First-principles data

amorphous Ga2O3, O atom (bonded to 3 Ga; 3.74 Å from the defect) at interstitial H (charge +1; as a hydroxyl; nearest metals Ga at 2.3 Å, Ga at 2.6 Å, Ga at 2.7 Å, Ga at 2.7 Å and Ga at 2.9 Å) | LAK on r2SCAN geometries (remark: such values missed their lab check; a learned potential made the glass) | ¹⁷O quadrupole coupling constant (C_Q) 5.77 MHz
non-crystalline In-Zn oxide of metal composition In:Zn = 5:1, O atom (bonded to 3 In and 1 Zn; 3.52 Å from the defect) at interstitial H (charge -1; as a hydroxyl; nearest metals In at 2.4 Å, In at 2.7 Å, In at 2.8 Å, In at 2.8 Å and Zn at 3.2 Å) | HSE06 on r2SCAN geometries (remark: such values missed their lab check; a learned potential made the glass; it may ionize in a larger cell; metals trap two of the electrons, and in HSE06 such forms are almost never as stable as charge +1; includes a lasting rearrangement of the glass) | ¹⁷O quadrupole coupling constant (C_Q) 2.85 MHz
non-crystalline Ga-Zn oxide of metal composition Ga:Zn = 1:2, O atom (bonded to 1 Ga and 2 Zn at 1.80 to 1.96 Å), defect-free, quenched sample 3 | r2SCAN meta-GGA (remark: such values missed their lab check; a learned potential made the glass) | ¹⁷O quadrupole coupling constant (C_Q) 4.74 MHz | asymmetry ηQ of the quadrupole coupling tensor 0.44
amorphous indium gallium zinc oxide with an atomic ratio of In:Ga:Zn = 1:3:6, O atom (bonded to 1 Ga and 2 Zn at 1.80 to 1.94 Å), defect-free, quenched sample 7 | HSE06 on r2SCAN geometries (remark: such values missed their lab check; a learned potential made the glass) | ¹⁷O quadrupole coupling constant (C_Q) 5.24 MHz
amorphous indium gallium zinc oxide with an atomic ratio of In:Ga:Zn = 3:1:1, O atom (bonded to 2 In and 2 Ga; 3.83 Å from the defect) at an O vacancy holding two H (charge +2; as one H on metal and a hydroxyl; the missing O was bonded to 2 In and 1 Ga; nearest metals Ga at 1.7 Å, In at 2.3 Å, In at 2.9 Å, In at 3.3 Å and Zn at 3.4 Å) | LAK on r2SCAN geometries (remark: such values missed their lab check; a learned potential made the glass; includes a lasting rearrangement of the glass) | ¹⁷O quadrupole coupling constant (C_Q) 2.77 MHz
non-crystalline In-Ga oxide of metal composition In:Ga = 1:1, O atom (bonded to 2 In and 1 Ga; 2.53 Å from the defect) at interstitial H (charge +1; as a hydroxyl; nearest metals In at 2.5 Å, Ga at 2.7 Å, In at 2.7 Å, In at 2.8 Å and Ga at 2.9 Å) | r2SCAN meta-GGA (remark: such values missed their lab check; a learned potential made the glass) | ¹⁷O quadrupole coupling constant (C_Q) 5.54 MHz | asymmetry ηQ of the quadrupole coupling tensor 0.45
amorphous indium gallium zinc oxide with an atomic ratio of In:Ga:Zn = 2:1:2, O atom (bonded to 2 In and 1 Zn; 2.66 Å from the defect) at interstitial H (charge -1; as H on metal; nearest metals Ga at 1.6 Å, Ga at 1.9 Å, Zn at 3.1 Å, In at 3.1 Å and Ga at 3.4 Å) | HSE06 on r2SCAN geometries (remark: such values missed their lab check; a learned potential made the glass; usually not the lowest form at this charge; includes a lasting rearrangement of the glass) | ¹⁷O quadrupole coupling constant (C_Q) 2.55 MHz
non-crystalline Ga-Zn oxide of metal composition Ga:Zn = 5:1, O atom (bonded to 3 Ga; 3.58 Å from the defect) at interstitial H (charge +1; as a hydroxyl; nearest metals Ga at 2.5 Å, Ga at 2.6 Å, Ga at 2.6 Å, Ga at 2.7 Å and Ga at 3.3 Å) | r2SCAN meta-GGA (remark: such values missed their lab check; a learned potential made the glass; includes a lasting rearrangement of the glass) | ¹⁷O quadrupole coupling constant (C_Q) 4.91 MHz | asymmetry ηQ of the quadrupole coupling tensor 0.45
non-crystalline In-Zn oxide of metal composition In:Zn = 1:5, O atom (bonded to 4 Zn; 2.87 Å from the defect) at an O vacancy (charge 0; the missing O was bonded to 4 Zn; nearest metals Zn at 1.6 Å, Zn at 1.8 Å, Zn at 1.8 Å, Zn at 2.2 Å and Zn at 2.7 Å) | LAK on r2SCAN geometries (remark: such values missed their lab check; a learned potential made the glass; it may ionize in a larger cell) | ¹⁷O quadrupole coupling constant (C_Q) -2.39 MHz
amorphous indium gallium zinc oxide with an atomic ratio of In:Ga:Zn = 3:2:1, O atom (bonded to 2 In, 1 Ga and 1 Zn; 3.51 Å from the defect) at an O vacancy (charge 0; the missing O was bonded to 1 In, 1 Ga and 1 Zn; nearest metals Zn at 1.5 Å, Ga at 1.7 Å, In at 2.5 Å, In at 3.1 Å and Ga at 3.4 Å) | LAK on r2SCAN geometries (remark: such values missed their lab check; a learned potential made the glass) | ¹⁷O quadrupole coupling constant (C_Q) -2.80 MHz
amorphous indium gallium zinc oxide with an atomic ratio of In:Ga:Zn = 2:1:1, O atom (bonded to 1 Ga and 3 Zn; 2.47 Å from the defect) at an O vacancy holding one H (charge -1; as H on metal; the missing O was bonded to 1 Ga and 2 Zn; nearest metals Zn at 1.6 Å, Ga at 1.6 Å, Zn at 2.6 Å, Zn at 2.7 Å and Zn at 3.4 Å) | r2SCAN meta-GGA (remark: such values missed their lab check; a learned potential made the glass; it may ionize in a larger cell; metals trap two of the electrons, and in HSE06 such forms are almost never as stable as charge +1) | ¹⁷O quadrupole coupling constant (C_Q) 4.04 MHz | asymmetry ηQ of the quadrupole coupling tensor 0.76
non-crystalline Ga-Zn oxide of metal composition Ga:Zn = 2:1, O atom (bonded to 3 Ga at 1.81 to 1.95 Å), defect-free, quenched sample 3 | HSE06 on r2SCAN geometries (remark: such values missed their lab check; a learned potential made the glass) | ¹⁷O quadrupole coupling constant (C_Q) 4.20 MHz
non-crystalline Ga-Zn oxide of metal composition Ga:Zn = 1:1, O atom (bonded to 2 Ga and 1 Zn; 2.77 Å from the defect) at interstitial H (charge -1; as H on metal; nearest metals Zn at 1.7 Å, Zn at 1.7 Å, Ga at 2.6 Å, Ga at 3.0 Å and Zn at 3.4 Å) | r2SCAN meta-GGA (remark: such values missed their lab check; a learned potential made the glass; the structure isn't a minimum in HSE06; usually not the lowest form at this charge) | ¹⁷O quadrupole coupling constant (C_Q) 5.05 MHz | asymmetry ηQ of the quadrupole coupling tensor 0.36
amorphous indium gallium zinc oxide with an atomic ratio of In:Ga:Zn = 2:1:3, O atom (bonded to 2 In, 1 Ga and 1 Zn at 1.84 to 2.30 Å), defect-free, quenched sample 7 | HSE06 on r2SCAN geometries (remark: such values missed their lab check; a learned potential made the glass) | ¹⁷O quadrupole coupling constant (C_Q) 2.27 MHz
amorphous In-Ga-Zn oxide (In:Ga:Zn = 1:2:1), O atom (bonded to 1 In and 2 Ga at 1.85 to 2.06 Å), defect-free, quenched sample 6 | r2SCAN meta-GGA (remark: such values missed their lab check; a learned potential made the glass) | ¹⁷O quadrupole coupling constant (C_Q) 5.85 MHz | asymmetry ηQ of the quadrupole coupling tensor 0.47
amorphous Ga-Zn oxide (Ga:Zn = 1:5), O atom (bonded to 1 Ga and 3 Zn; 3.26 Å from the defect) at interstitial H (charge -1; as H on metal; nearest metals Zn at 1.6 Å, Ga at 2.6 Å, Zn at 2.7 Å, Zn at 3.0 Å and Ga at 3.0 Å) | r2SCAN meta-GGA (remark: such values missed their lab check; a learned potential made the glass; usually not the lowest form at this charge; includes a lasting rearrangement of the glass) | ¹⁷O quadrupole coupling constant (C_Q) 2.69 MHz | asymmetry ηQ of the quadrupole coupling tensor 0.65
amorphous indium gallium zinc oxide with an atomic ratio of In:Ga:Zn = 10:1:1, O atom (bonded to 3 In at 2.07 to 2.17 Å), defect-free, quenched sample 7 | r2SCAN meta-GGA (remark: such values missed their lab check; a learned potential made the glass) | ¹⁷O quadrupole coupling constant (C_Q) 5.33 MHz | asymmetry ηQ of the quadrupole coupling tensor 0.40
non-crystalline In-Zn oxide of metal composition In:Zn = 1:2, O atom (bonded to 1 In and 2 Zn; to 2 In and 2 Zn without the defect; 3.38 Å from the defect) at interstitial H (charge -1; as a hydroxyl; nearest metals Zn at 2.3 Å, In at 2.4 Å, Zn at 2.5 Å, Zn at 2.6 Å and In at 3.1 Å) | LAK on r2SCAN geometries (remark: such values missed their lab check; a learned potential made the glass; it may ionize in a larger cell; metals trap two of the electrons, and in HSE06 such forms are almost never as stable as charge +1; includes a lasting rearrangement of the glass) | ¹⁷O quadrupole coupling constant (C_Q) 4.73 MHz
amorphous indium gallium zinc oxide with an atomic ratio of In:Ga:Zn = 1:3:2, O atom (bonded to 1 Ga and 3 Zn; 3.10 Å from the defect) at an O vacancy (charge 0; the missing O was bonded to 2 In and 2 Zn; nearest metals Zn at 1.4 Å, In at 1.8 Å, Zn at 2.3 Å, In at 3.1 Å and Zn at 3.2 Å) | r2SCAN meta-GGA (remark: such values missed their lab check; a learned potential made the glass; the sign means little, as η is near 1) | ¹⁷O quadrupole coupling constant (C_Q) 2.17 MHz | asymmetry ηQ of the quadrupole coupling tensor 0.92
non-crystalline In-Ga oxide of metal composition In:Ga = 1:5, O atom (bonded to 3 Ga; 2.52 Å from the defect) at an O vacancy (charge +2; the missing O was bonded to 2 In and 2 Ga; nearest metals Ga at 1.7 Å, Ga at 2.2 Å, In at 2.5 Å, In at 2.9 Å and Ga at 3.1 Å) | HSE06 on r2SCAN geometries (remark: such values missed their lab check; a learned potential made the glass; includes a lasting rearrangement of the glass) | ¹⁷O quadrupole coupling constant (C_Q) 3.78 MHz
non-crystalline In-Ga oxide of metal composition In:Ga = 1:2, O atom (bonded to 3 In and 1 Ga; 2.88 Å from the defect) at an O vacancy (charge +2; the missing O was bonded to 2 Ga; nearest metals Ga at 2.2 Å, Ga at 2.7 Å, Ga at 2.9 Å, In at 3.4 Å and In at 3.5 Å) | r2SCAN meta-GGA (remark: such values missed their lab check; a learned potential made the glass) | ¹⁷O quadrupole coupling constant (C_Q) 2.59 MHz | asymmetry ηQ of the quadrupole coupling tensor 0.71
non-crystalline In-Ga oxide of metal composition In:Ga = 2:1, O atom (bonded to 3 In and 1 Ga; 3.89 Å from the defect) at an O vacancy holding one H (charge +1; as H on metal; the missing O was bonded to 2 In and 1 Ga; nearest metals In at 1.9 Å, Ga at 2.0 Å, In at 2.5 Å, In at 3.4 Å and In at 3.4 Å) | LAK on r2SCAN geometries (remark: such values missed their lab check; a learned potential made the glass) | ¹⁷O quadrupole coupling constant (C_Q) -3.17 MHz
amorphous indium gallium zinc oxide with an atomic ratio of In:Ga:Zn = 3:1:2, O atom (bonded to 4 In; 2.58 Å from the defect) at interstitial H (charge +1; as a hydroxyl; nearest metals In at 2.5 Å, Ga at 2.5 Å, In at 2.6 Å, In at 2.7 Å and Zn at 2.8 Å) | HSE06 on r2SCAN geometries (remark: such values missed their lab check; a learned potential made the glass) | ¹⁷O quadrupole coupling constant (C_Q) -2.38 MHz
non-crystalline In-Zn oxide of metal composition In:Zn = 1:3, O atom (bonded to 3 In and 1 Zn; 3.23 Å from the defect) at an O vacancy holding one H (charge +1; as H on metal; the missing O was bonded to 1 In and 3 Zn; nearest metals Zn at 1.8 Å, Zn at 2.0 Å, In at 2.4 Å, Zn at 2.5 Å and Zn at 3.0 Å) | HSE06 on r2SCAN geometries (remark: such values missed their lab check; a learned potential made the glass; the sign means little, as η is near 1) | ¹⁷O quadrupole coupling constant (C_Q) -1.94 MHz